ZrNi4Au4 (space group #139), at the lattice parameters of ZrPd4Au4 by LDA → density of states within about 0.2 eV of the Fermi level 0.601 states/eV per atom
IrCo2 (space group #164), (0001) biaxial strain, ε = +2.4% by r2SCAN+rVV10 → net moment 0.00 μB per atom
Be3CdS4 (space group P-43m), on the lattice of Be3ZnS4 by PBEsol → Poisson's ratio (Hill average) 0.346, longitudinal speed of sound in a polycrystal 6.798 km/s, transverse speed of sound in a polycrystal 3.301 km/s, elastic Debye temperature 444.1 K
Rh2CoGe (space group #139) by LDA → calculated band gap 0.00 eV
ordered Sn0.5Si0.5O2 (space group #160) by PBEsol (remark: doubtful: the cells may differ in a second way, such as a distortion that only some of them made, so their differences needn't come from the stated change) → volume 18.4 Å³ per atom
MnGe2F6 (space group #2) by r2SCAN+rVV10 → largest spin moment on one atom 4.622 μB
SnSi8C (space group #160), pressurized to 3 GPa by revTPSS → calculated band gap 0.00 eV
YMn3Al3GaO12 (space group #148), 120° spin configuration by HISS → calculated smallest direct gap 5.481 eV, largest spin moment on one atom 3.345 μB, energy relative to the parallel start -6.443 meV per Mn atom
CsLaTa2O6 (space group Fm-3m) by MACE-MPA-0 (machine-learned potential) → lowest optical phonon at the zone centre (negative if imaginary) -97.33 cm⁻¹
Co2PdSiO4 (space group #42), (001) biaxial strain, ε = -1.5% by HSE06 → net moment 0.75 μB per atom
Ag2MgZrSeS3 (space group #6) by vdW-DF-cx → energy of formation -1.01 eV per atom
Ir7Cd (space group Fm-3m), on the lattice of Ir7Ga by WC (remark: doubtful) → density of states within about 0.2 eV of the Fermi level 0.763 states/eV per atom
MnAl2GeO6 (space group R3) by r²SCAN (remark: doubtful) → hole mass (harmonic mean over directions) 4.200 m_e
Nb5Cu (space group #123) by BEEF-vdW → volume 17.3 Å³ per atom
AgAu7CuSn2 (space group Cm), -1.5% uniaxial strain along [100] by PBEsol → calculated band gap 0.00 eV
C2H6Mg (space group #14) by HSE06+D3 → density 1.208 g/cm³, mean distance to the nearest neighbour 1.216 Å, lattice constant a 6.760 Å, lattice constant b 7.456 Å, lattice constant c 6.525 Å, β of the conventional cell 114.7 °